DFT results

| Crystal | Symmetry | Case | Theory | Remark | Result |
|---|---|---|---|---|---|
| Sr2CaPt8Pd | C2/m | neutral Sr interstitial, 36-atom cell | r2SCAN+SOC | - | N(E) within ~0.4 eV of EF 0.564 states/eV per atom |
| L12 TiRh3 | - | Ti-site Pb (Pb_Ti), 1 in 8 | optPBE-vdW | - | N(E) within ~0.4 eV of EF 0.915 states/eV per atom |
| trigonal Pt4SSe5Te2 | P3m1 | Se-site P (P_Se) (site 1 of 5), 1 in 15 | rVV10 | - | N(E) within ~0.4 eV of EF 0.326 states/eV per atom |
| orthorhombic TaTi15N8 | Imm2 | - | DFT-r2SCAN | - | N(E) within ~0.4 eV of EF 0.459 states/eV per atom |
| cubic WRu2Zn | Fm-3m | neutral antisite Zn on the W sublattice (Zn_W), 32-atom cell | vdW-DF3-opt1 | - | N(E) within ~0.4 eV of EF 0.408 states/eV per atom |
| Hf4TaC5 | R-3m | neutral Ta-on-Hf antisite (site 1 of 2), 30-atom cell | revTPSS | - | N(E) within ~0.4 eV of EF 0.215 states/eV per atom |
| BaCaCuO3 | P-1 | Rb substituting for Ba, 1 in 6 | DFT-PBEsol | - | N(E) within ~0.4 eV of EF 0.105 states/eV per atom |
| tetragonal Ta5GaSi2 | I4/mcm | neutral vacancy on the Ga sublattice (V_Ga), 32-atom cell | DFT-HSE06 | - | N(E) within ~0.4 eV of EF 0.310 states/eV per atom |
| rhombohedral Au3O2 | R-3m | - | DFT-HSE06 | - | N(E) within ~0.4 eV of EF 0.315 states/eV per atom |
| CrB-type ScSi | Cmcm | - | SG4 | - | N(E) within ~0.4 eV of EF 0.531 states/eV per atom |
| rhombohedral YScSb2 | R-3m | Y-site Ba (Ba_Y), 1 in 7 | DFT-HSE06 | - | N(E) within ~0.4 eV of EF 0.136 states/eV per atom |
| monoclinic Sc6Fe3Zn3B2C | C2/m | - | GAM | - | N(E) within ~0.4 eV of EF 0.786 states/eV per atom; spin polarization P close to the Fermi level -32.48 %; max. atomic spin moment ms 1.803 μ_B |
| rhombohedral Ba2Pt6BGe | R-3m | B-site Cl (Cl_B), 1 in 4 | DFT-r2SCAN | - | N(E) within ~0.4 eV of EF 0.350 states/eV per atom |
| Sn3Ge4 | P1 | - | r2SCAN+rVV10 | - | N(E) within ~0.4 eV of EF 0.079 states/eV per atom |
| orthorhombic SrIr2In2 | Fmmm | - | DFT (LDA) | - | N(E) within ~0.4 eV of EF 0.501 states/eV per atom |
| tetragonal YPd4P2 | P42/mnm | neutral vacancy on the P sublattice (V_P), 28-atom cell | DFT-PBEsol | - | N(E) within ~0.4 eV of EF 0.561 states/eV per atom |
| monoclinic ZrFeCo2 | C2/m | - | DFT-PBEsol | doubtful: it relaxed to a cell whose proportions differ from the given one's by over 8% | N(E) within ~0.4 eV of EF 1.188 states/eV per atom; spin polarization P close to the Fermi level -21.97 %; max. atomic spin moment ms 1.994 μ_B |
| Ti4GeN2 | Cmcm | - | DFT-HSE06 | - | N(E) within ~0.4 eV of EF 0.357 states/eV per atom |
| Ba4Cu2Au | C2/m | - | DFT-PBEsol | - | N(E) within ~0.4 eV of EF 0.784 states/eV per atom; isotropic shear modulus μ (Hill approximation) 9.50 GPa; E_VRH 24.58 GPa; max. Γ phonon freq. (computed cell) 135.3 1/cm; Poisson's ratio (Voigt–Reuss–Hill average) 0.293; isotropic aggregate VP 2.392 km/s |
| TiMnGaC | P-6m2 | Si substituting for C, 1 in 8 | DFT-PBEsol | - | N(E) within ~0.4 eV of EF 0.631 states/eV per atom; spin polarization P close to the Fermi level -5.26 %; total spin magnetic moment of the cell 4.715 μ_B; max. atomic spin moment ms 1.306 μ_B |
| HfNbV2C4 | R3m | Mn substituting for V (site 1 of 4), 25% Mn | MGGAC | - | N(E) within ~0.4 eV of EF 0.364 states/eV per atom; spin polarization P close to the Fermi level -10.38 %; max. atomic spin moment ms 2.759 μ_B |
| cubic Y4Se3S | Pm-3m | neutral vacancy on the Se sublattice (V_Se), 32-atom cell | DFT-PBEsol | - | N(E) within ~0.4 eV of EF 0.507 states/eV per atom |
| cubic Mg4Bi3 | I-43d | Mg-site Ag (Ag_Mg), 12.5% Ag | DFT-r2SCAN | - | N(E) within ~0.4 eV of EF 0.486 states/eV per atom |
| VW2TaS8 | P3m1 | neutral W vacancy (site 1 of 2), 36-atom cell | rVV10 | - | N(E) within ~0.4 eV of EF 0.344 states/eV per atom; spin polarization P close to the Fermi level -13.89 %; max. atomic spin moment ms 0.840 μ_B |